{"compound": "monoclinic ZnInAlTe4", "space_group": "P2/m, monoclinic", "method": "r2SCAN+rVV10", "ΔH_f [eV per atom]": -0.46}